When Ca2MgNi2 (space group Immm) is calculated with r2SCAN+rVV10, the density of states N(E) averaged over approximately E_F ± 0.2 eV is 0.468 states/eV per atom.
We ran HISS on MnSn (space group P6/mmm) and found that its density of states N(E) averaged over approximately E_F ± 0.2 eV is 0.306 states/eV per atom, its spin polarization ratio near the Fermi energy is -4.40 % and its largest atomic spin magnetic moment is 4.029 μB.
We ran optB88-vdW on the (11-20) surface of VCoSi (space group P63mc) (5.8 Å film) and found that its density of states N(E) averaged over approximately E_F ± 0.2 eV is 1.352 states/eV per atom.
We ran HSE on the (110) surface plane of MgPtCuIn (space group F-43m) (film thickness 9.0 Å) (remark: doubtful) and found that its density of states N(E) averaged over approximately E_F ± 0.2 eV is 0.222 states/eV per atom.
We ran SOGGA on the (100) surface plane of LaRuIrP2 (space group P4/nmm) (film thickness 8.4 Å) and found that its density of states N(E) averaged over approximately E_F ± 0.2 eV is 0.579 states/eV per atom.
We ran r²SCAN on the (001) surface plane of Pt5NiCu6 (space group Immm) (film thickness 5.7 Å) (remark: doubtful) and found that its density of states N(E) averaged over approximately E_F ± 0.2 eV is 0.706 states/eV per atom.
When the (001) surface plane of TiAl12 (space group Im-3) (film thickness 11.4 Å) is calculated with HSE, the density of states N(E) averaged over approximately E_F ± 0.2 eV is 0.353 states/eV per atom.
We ran HSE on MgPt2Zn2Ga2 (space group R-3m) and found that its density of states N(E) averaged over approximately E_F ± 0.2 eV is 0.200 states/eV per atom.
We ran GGA-PBEsol on NiSn3 (space group P63/m) and found that its density of states N(E) averaged over approximately E_F ± 0.2 eV is 0.372 states/eV per atom.
When the (010) surface plane of BaPtAuBiSb (space group P2_1/m) (film thickness 9.6 Å) is calculated with DFT-LDA, the density of states N(E) averaged over approximately E_F ± 0.2 eV is 0.429 states/eV per atom.
When the (11-20) surface plane of CoPt2Ni (space group R-3m) (film thickness 5.3 Å) is calculated with HSE, the density of states N(E) averaged over approximately E_F ± 0.2 eV is 0.176 states/eV per atom, the spin polarization ratio near the Fermi energy is 3.28 % and the largest atomic spin magnetic moment is 2.422 μB.
We ran r²SCAN on the (0001) surface plane of RuIr2Si2 (space group P-3m1) (film thickness 10.2 Å) and found that its density of states N(E) averaged over approximately E_F ± 0.2 eV is 0.538 states/eV per atom.